Calculated properties

rhombohedral Hg2Cd3S3Se2 (#160) was studied in HSE06, where its density equals 6.083 g/cm³, its mean distance to the nearest neighbour equals 2.584 Å, its lattice constant a equals 4.246 Å, its lattice constant c equals 52.06 Å and its mean distance from the Hg site to its 4 nearest neighbours equals 2.593 Å.
Within r2SCAN, orthorhombic CuAg (#51) is found to have a reflectance at 589 nm of 75.37 %, a refractive index at 589 nm of 0.942, an extinction coefficient at 589 nm of 3.395 and an extinction coefficient at 193 nm of 1.333.
Within PET-OMat-S (machine-learned potential), cubic Tm3PbB (#221) is found to have a volume of 24.4 Å³ per atom.
monoclinic Hf2VSe4Te2 (#12) (at 1.5 gigapascals) was studied in r²SCAN+D3(BJ), where its volume equals 24.4 Å³ per atom.
Within BEEF-vdW, HfSn2SSe5 (P3m1) is found to have a calculated smallest direct gap of 1.007 eV.
tetragonal Cs3TaSe4 (#121) was studied in rSCAN, where its calculated smallest direct gap equals 2.576 eV.
trigonal HfTiVSe6 (#156) was studied in HSE12s, where its largest spin moment on one atom equals 1.434 μB.
Within r2SCAN, triclinic Pt6Cu8SnPb (#2) is found to have a density of states within about 0.4 eV of the Fermi level of 0.324 states/eV per atom.
Within AM05, gamma′-trinickel aluminide (#221) (+1.6% uniaxial strain parallel to [111]) is found to have a mean Fermi velocity of 2.032 10⁵ m/s.
tetragonal Nb2Au3 (#139) was studied in PET-MAD-S 1.6 (machine-learned potential), where its elastic constant C44 equals 67.67 GPa, its Poisson's ratio (Hill average) equals 0.334, its longitudinal speed of sound in a polycrystal equals 3.939 km/s, its transverse speed of sound in a polycrystal equals 1.968 km/s and its elastic Debye temperature equals 253.1 K.
Within PET-OMat-S (machine-learned potential), monoclinic Cs2SnBrCl3I2 (#8) is found to have a formation energy of -1.43 eV per atom.
PtPdSi2 (Pmc21) was studied in LAK, where its volume equals 15.4 Å³ per atom.
tetragonal Fe5Pt4Mn (#123) was studied in r2SCAN, where its magnetic moment equals 2.05 μB per atom.
tetragonal Ba4CuAgAu2O8 (#139) (at 10 gigapascals) was studied in r2SCAN, where its calculated band gap equals 0.00 eV.
orthorhombic TaW3Cu2 (#65) (-1.5% uniaxial strain parallel to [010]) was studied in HSE06, where its calculated band gap equals 0.00 eV.
Within HSE06, tetragonal Ba2TiSnO6 (#123) (ordered P4/mmm structure with 67% unlike-atom pairs) is found to have a volume of 13.3 Å³ per atom.